Calculated properties

[DLPNO-CCSD(T)/CBS//B3LYP-D4 plus ωB97M-V/SMD solvation] the aqueous oxidation of the Si-Si bond of Si(OH)3-SiH2PH2 (a cluster model of phosphorus-doped silicon) by HO2⁻, 3 further explicit waters, etchant at 1 mol/L, multistep oxidation (remark: this method missed its lab check): Gibbs energy of the reactant complex relative to the separated reactants (25 °C) = -17.2 kJ/mol, Gibbs energy of the first transition state relative to the separated reactants (Si-O forms, 25 °C) = 23.8 kJ/mol, Gibbs energy of the intermediate relative to the separated reactants (adduct, 25 °C) = 1.1 kJ/mol, Gibbs energy of the second transition state relative to the separated reactants (Si-O forms, Si-Si breaks, O-O breaks and H transfer, 25 °C) = 15.3 kJ/mol, Gibbs energy of the product complex relative to the separated reactants (25 °C) = -568.4 kJ/mol
[DFT-LDA] t-phase (P42/nmc) ZrO₂ with an uncompensated O-vacancy concentration of 3.12% of O sites, clamped to the polar phase's (111) plane at -2% biaxial strain, in its own lowest orientation, Zr32O62 cell (remark: not checked against measurements): shortest edge of the pseudocubic cell = 5.014 Å, middle edge of the pseudocubic cell = 5.035 Å, longest edge of the pseudocubic cell = 5.074 Å
[rev-vdW-DF2] NiCp2 adsorbed on bare RuAl(110), coverage 1.00 per nm², intact (remark: partly dissociated, with a bond stretched by over 18%): shortest bond from adsorbate Ni to surface Al = 2.33 Å
[r2SCAN on HSE06 geometries] baddeleyite (O₂Zr), complex of a C substitutional on O and a Nb substitutional on Zr, charge -2, spin 1/2, on the O site with 4 Zr at a mean 2.21 Å, about C1 symmetry, nucleus: O with 3 Zr at 2.14 to 2.25 Å and 1 Nb at 2.20 Å, 2.2 Å from the atom with the most spin: quadrupole coupling eQVzz/h of ¹⁷O = -1.11 MHz, net spin on the atom (in its Voronoi cell) = 0.035 electrons
[r2SCAN meta-GGA] amorphous In-Ga-Zn oxide (In:Ga:Zn = 1:4:1), O atom (bonded to 2 In and 1 Ga; 3.44 Å from the defect) at interstitial H (charge +1; as a hydroxyl; nearest metals Ga at 2.3 Å, In at 2.5 Å, In at 2.5 Å, Ga at 2.6 Å and Ga at 2.8 Å) (remark: such values missed their lab check; a learned potential made the glass): quadrupole coupling C_Q of ¹⁷O = 5.43 MHz, field-gradient asymmetry η = 0.59
[r2SCAN+rVV10] hydroxylated (110) face of rutile SnO₂ with 4.7 terminal OH and 4.7 bridging OH per nm², reaction O-ZnCl* + H2O → O-Zn(OH)* + HCl (co-reactant's ligand exchange; following O-H* + ZnCl2 → O-ZnCl* + HCl; the grafted Zn is bonded to one O and one OH of the surface), 1.29 nm² cell (remark: not checked against measurements; other bonds change too; sensitive to the slab's thickness): reaction energy (from the separated reactants to the separated products) = 0.78 eV
[HSE06 ΔSCF on r2SCAN+rVV10 geometries] AlN (0001) face with adsorbed fluorine (F/top-layer Al atomic ratio = 0.75), C atom (bonded to 3 H, and to Al of the surface) of intact adsorbed InMe3, coverage 1.00 per nm² (remark: its lab check passed, but had no case like this; the slab has an unscreened polarization field; partly dissociated, with a bond stretched by over 18%; the slab's own field lowers the top's lines by roughly 0.55 eV against the substrate's; at best metastable, as a reacted form is lower; a bond of the surface opens): core-level C 1s binding energy (from the vacuum level of the adsorbate-free surface, calibrated to one measured line) = 289.47 eV
[HISS] 4H-SiC (P63mc), Sc on Si's site next to a vacancy of Si, on the quasi-cubic site of Si and the quasi-cubic site of Si, net spin 2 μB at charge -1 and 3 μB at charge -2, in a metastable form at charge -2 (remark: the same atoms are lower as another defect; the spin is unsure; the pair isn't bound at some charges): mass-weighted displacement ΔQ between the charge states (-1/-2) = 3.88 amu^½ Å, largest displacement of an atom between the charge states (-1/-2) = 0.67 Å
[r2SCAN+rVV10] Ge(111), with one H on each top Ge atom, etch step (*Ge)SiH2Cl + H2O(g) → *GeH + SiH2Cl(OH)(g) (H2O breaking the last Si-Ge back bond), 1.25 nm² cell: length of the new Ge-H bond in the product = 1.54 Å
[r2SCAN-D4/SMD//B3LYP-D4] Al-N bond breaking by HF(aq) in AlN modeled as an AlCl₂(H₂O)-NHAl(OH)₂(H₂O) cluster, 3 further explicit waters, etchant at 1 mol/L, a path on which the metal first binds the new group (remark: this method missed its lab check; the change with temperature is unreliable; the metal has fewer neighbors than in many solids, so may react far more easily than its film; the metal may hold too few waters; ωB97M-V's barriers on metals are below measured ones; forms with a further bridge, which can be much lower, were left out): log10 of the Eyring rate per bond in s⁻¹ (80 °C, 1 mol/L of etchant) = 4.4
[r2SCAN meta-GGA] amorphous indium-zinc oxide (1:2 In:Zn), O atom (bonded to 3 In and 1 Zn; 3.44 Å from the defect) at interstitial H (charge -1; as H on metal; nearest metals Zn at 1.6 Å, Zn at 1.8 Å, Zn at 2.5 Å, In at 2.9 Å and Zn at 3.3 Å) (remark: not checked against measurements; a learned potential made the glass; usually not the lowest form at this charge; without the cell's charged background, about 0.2 eV higher per unit of positive charge; with the core hole its sign may differ): initial-state O 1s binding-energy shift (relative to its element's mean in the defect-free film) = -0.04 eV, initial-state O 1s binding-energy shift (relative to the same atom without the defect) = 0.00 eV
[r2SCAN on r2SCAN+rVV10 geometries] non-crystalline As₂Se₃, one NO molecule (remark: not checked against measurements; a learned potential made the glass; the search can miss sites where the gas takes an electron or reacts; in some cells a lower path may be missing, or what the saddle joins is unconfirmed, or the gas is partly an ion, which semilocal DFT favours, or the gas only turns or shifts at the saddle, or the barrier is only a lower bound for its path): barrier to permeation (highest point of the easiest path through the glass, relative to the free gas, median over 5 cells) = 0.70 eV, barrier to diffusion (highest point of the easiest path through the glass, relative to the lowest site, median over 5 cells) = 0.79 eV
[LAK on r2SCAN geometries] amorphous In-Ga oxide (In:Ga = 1:1), O atom (bonded to 2 In and 2 Ga; 3.45 Å from the defect) at interstitial H (charge -1; as H on metal; nearest metals In at 1.8 Å, Ga at 2.9 Å, Ga at 3.0 Å, Ga at 3.2 Å and Ga at 3.3 Å) (remark: such values missed their lab check; a learned potential made the glass; usually not the lowest form at this charge): quadrupole coupling C_Q of ¹⁷O = -3.42 MHz
[harmonic transition-state theory on r2SCAN+rVV10//rev-vdW-DF2] the reaction tmm* → CH2CCH2* + CH2* on Al-terminated NiAl(100), tmm: trimethylenemethane (remark: the same calculation in rev-vdW-DF2 missed its lab check on barriers): log10 of the forward rate constant in s⁻¹ (200 °C) = -9.0, log10 of the forward rate constant in s⁻¹ (300 °C) = -5.1, log10 of the forward rate constant in s⁻¹ (400 °C) = -2.3, log10 of the backward rate constant in s⁻¹ (300 °C, per site at unit coverages) = -4.0
[HSE06 hybrid DFT] bilayer of a-ZrO₂ on top of a-Al₂O₃, O atom (bonded to 3 Zr at 2.08 to 2.18 Å; 2.6 Å from the defect's centre; 4.5 Å into the amorphous ZrO2 from the other interface) at an O vacancy (charge 0; 5.5 Å into the amorphous ZrO2 from the interface) in a stack (remark: one small model of the interface): intrinsic-atomic-orbital (IAO) charge of O (ground state) = -0.78 e
[rev-vdW-DF2] bare tetragonal SrTiO3(001), SrO-ended, ordered monolayer of the phosphonic acid C10H6F17O3P (R-PO(OH)2 → RPO3H* + H*, R = 1H,1H,2H,2H-perfluorodecyl, H* on a surface anion), 3.3 molecules per nm², 1 per cell (remark: this kind of calculation missed its lab check; such tilts were far too large; protons moved, so the layer isn't quite the equation's product; includes a rearrangement of the surface): tilt of the tails from the surface normal = 32 degrees
[DFT (PBEsol)] single Ir adatom at a close-packed step on the Ag(100) surface (remark: the same calculation in r2SCAN+rVV10 missed its lab check on barriers; the adatom is metastable, as it's lower once it enters or rearranges the surface): hopping barrier on the upper terrace = 1.308 eV, hopping barrier along the step's foot = 0.725 eV, barrier for descending the step by a hop, from its upper edge = 1.768 eV, Ehrlich-Schwoebel barrier by a hop (descent saddle less terrace saddle) = 0.487 eV, barrier for descending the step by exchange, from its upper edge = 0.335 eV, Ehrlich-Schwoebel barrier by exchange (descent saddle less terrace saddle) = -0.947 eV
[HSE06 hybrid DFT] C-type O₃Y₂, Ir substitutional on Y, on the 8a site with 6 O neighbours at a mean 2.28 Å (remark: spin-orbit coupling matters here, and is left out; less sure for a partly filled d or f shell; the host's gap may be too narrow): transition level above valence band (+3/+2) = 0.82 eV, transition level below conduction band (+2/+1) = 4.01 eV
[rev-vdW-DF2 on r2SCAN+rVV10 geometries] amorphous SiOₓ with x = 1.75 (modelled as Si40O70), one N2 molecule, at one cell's bottleneck, in a ring of 7 Si and 6 O atoms, centred 2.38 Å from the nearest atom of the undisturbed glass, closest contact N to O 2.63 Å (remark: not checked against measurements; the glass is a bond-switching model): barrier to permeation (highest point of the easiest path through the glass, relative to the free gas) = 0.55 eV, barrier to diffusion (highest point of the easiest path through the glass, relative to the lowest site) = 0.82 eV
[rev-vdW-DF2 on r2SCAN+rVV10 geometries] hydrogenated amorphous silicon carbonitride (a-SiCN:H, 21 at.% H, Si₄₆N₃₂C₂₆H₂₈ cell), reaction Si-N + HCl → Si-Cl + H-N of one molecule with one Si-N bond, at one 1.73 Å bond picked as typical, with the attacked Si bonded to 1 H, 2 N and 1 C, and the leaving N to 3 Si at angles of 123° and 126° to the bond (remark: the same calculation in r2SCAN+rVV10 missed its lab check on reaction energies; the glass is a bond-switching model; other bonds change too; this glass's gap and easiest reactions may be those of defects; the molecule splits at another bond first; the attacked bond doesn't fully break): reaction energy (from the free gas and the empty glass, negative if favourable) = 2.22 eV
[PBEsol on HSE06 geometries] baddeleyite-type HfO₂, complex of a Mg substitutional on Hf and a Ti substitutional on Hf, charge -1, spin 1/2, about C1 symmetry, nucleus: O with 3 Hf at 2.03 to 2.16 Å, 2.9 Å from the atom with the most spin (remark: this charge is never the stable one): isotropic ¹⁷O hyperfine coupling a = -2.63 MHz, axial ¹⁷O hyperfine coupling b (A∥ = a + 2b) = -6.89 MHz, quadrupole coupling eQVzz/h of ¹⁷O = -0.88 MHz, net spin on the atom (in its Voronoi cell) = 0.043 electrons
[LC-ωPBE-D3(BJ)/SMD//B3LYP-D4 with no outer waters] association of [Ge(HPO₄)(OH)₃]⁻ with H₃PO₄ in aqueous solution, yielding [Ge(H₂PO₄)₂(OH)₃]⁻, ligand, in any protonation state: phosphate (remark: not checked against measurements, and ωB97M-V/SMD's mean absolute error on binding constants is 9.3 log units): log10 of the equilibrium constant at 25 °C = 2.7
[ωB97X-D3(BJ)] pre-reaction complex of the gas-phase protolysis ScCl₃ + PH₃ → Sc(PH₂)Cl₂ + HCl, singlet: H-Cl distance (bond that the reaction forms) = 4.03 Å, H-Cl Mayer bond order (bond that the reaction forms) = 0.00
[r2SCAN+rVV10] β-Si₃N₄(0001) slab with 6.0 NH₂ and 6.0 NH surface sites per nm², reaction Al-N-H* + SiH2I2 → Al-N-SiH2I* + HI (next cycle's ligand exchange; following N-H* + AlMe3 → N-AlMe2* + CH4 and then N-AlMe2* + NH3 → N-AlMe(NH2)* + CH4 and then N-AlMe(NH2)* + NH3 → N-Al(NH2)2* + CH4; the grafted Al is bonded to one N and two NH2 of the surface), 1.50 nm² cell (remark: the saddle covers only a later part of the step; charges from the smooth valence density): Bader charge of the reacting H atom at the transition state = 0.52 e, Bader charge of the reacting Si atom at the transition state = 2.61 e, Bader charge of the reacting I atom at the transition state = -0.80 e